Computed values

defect complex of an oxygen vacancy and an added nitrogen atom near the a-Al2O3/a-InGaZnO4 heterointerface, 6.4 Å deep in a-InGaZnO4, measured from interface 1; DFT-r2SCAN (remark: one site in one model; the defect moves or rebonds away from this site; a lower structure may be missing; the passivant doesn't stay bonded at the defect; includes a wider rearrangement of the stack; an unsure charge correction; its depth differs with its charge; not checked against measurements); binding energy (positive if bound) relative to a free N atom (Fermi level at the VBM of amorphous InGaZnO4) 4.52 eV
V_S + N near the interface of amorphous HfO2 on single-layer MoS2, at a depth of 1.5 Å in single-layer MoS2 from interface 1; HISS (remark: one site in one model; a nearby site is lower; a lower state of another sort isn't counted; a broken-symmetry spin state; not checked against measurements); binding energy (positive if bound) relative to a free N atom (charge -1 before and after) 5.69 eV
O vacancy with added N near the interface of orthorhombic HfO2(100) on amorphous SiO2, depth into orthorhombic HfO2 from interface 1: 0.7 Å; DFT-HSE06 (remark: one site in one model; not checked against measurements); binding energy (positive if bound) relative to a free N atom (charge +1 before and after) 4.03 eV; binding energy (positive if bound) relative to a free N atom (charge 0 before and after) 6.08 eV; binding energy (positive if bound) relative to a free N atom (Fermi level at the CBM of orthorhombic HfO2) 9.17 eV
O vacancy with added N near the interface of orthorhombic Hf0.5Zr0.5O2(100) on amorphous Al2O3, 0.7 Å deep in a-Al2O3, measured from interface 1; DFT-HSE06 (remark: one site in one model; a lower structure may be missing; the defect moves or rebonds away from this site; includes a wider rearrangement of the stack; not checked against measurements); binding energy (positive if bound) relative to a free N atom (charge +2 before and after) 1.43 eV
V_O + N near the interface of amorphous Al2O3 on single-layer MoS2, 1.5 Å deep in a-Al2O3, measured from interface 1; HSE06+D3(BJ) (remark: one site in one model; includes a wider rearrangement of the stack; a lower structure may be missing; the defect moves or rebonds away from this site; its depth differs with its charge; not checked against measurements); binding energy (positive if bound) relative to a free N atom (charge +2 before and after) 1.74 eV; binding energy (positive if bound) relative to a free N atom (Fermi level at the VBM of monolayer MoS2) 1.74 eV
regular Si-Si bond site with nitrogen added near the interface between SiO2 and a (001)-oriented Si substrate (model 2), 1.9 angstroms inside the silicon from interface 1; DFT-r2SCAN (remark: one site in one model; its rebonding leaves an atom further out short of a bond; not checked against measurements); binding energy (positive if bound) relative to a free N atom (Fermi level at the CBM of Si) 5.77 eV
defect complex of an oxygen vacancy and an added nitrogen atom near the a-ZrO2/a-SiO2 heterointerface, 1.2 Å deep in a-ZrO2, measured from interface 1; DFT-HSE06 (remark: one site in one model; the defect moves or rebonds away from this site; a lower structure may be missing; includes a wider rearrangement of the stack; an unsure charge correction; not checked against measurements); binding energy (positive if bound) relative to a free N atom (Fermi level at the VBM of amorphous ZrO2) 8.98 eV
(V_O + N) near the interface of GaN(0001) with overlying HfO2, 0.8 Å from the Ga-face GaN (0001) interface (interface 1) into the amorphous HfO2; HISS (remark: one site in one model; includes a wider rearrangement of the stack; not checked against measurements); binding energy (positive if bound) relative to a free N atom (charge +1 before and after) 4.06 eV; binding energy (positive if bound) relative to a free N atom (charge 0 before and after) 5.13 eV; binding energy (positive if bound) relative to a free N atom (Fermi level at the CBM of GaN) 7.62 eV
an O vacancy with added N near the interface of amorphous ZrO2 on amorphous Al2O3, 0.1 Å into the amorphous Al2O3 from interface 1; HISS (remark: one site in one model; the defect moves or rebonds away from this site; not checked against measurements); binding energy (positive if bound) relative to a free N atom (charge +1 before and after) 3.72 eV
defect complex of an oxygen vacancy and an added nitrogen atom near the a-SiO2/a-InGaZnO4 heterointerface, 3.3 Å deep in a-InGaZnO4, measured from interface 1; HISS (remark: one site in one model; includes a wider rearrangement of the stack; a lower structure may be missing; the passivant doesn't stay bonded at the defect; an unsure charge correction; not checked against measurements); binding energy (positive if bound) relative to a free N atom (Fermi level at the VBM of amorphous InGaZnO4) 11.27 eV; binding energy (positive if bound) relative to a free N atom (Fermi level at mid-gap of amorphous InGaZnO4) 5.94 eV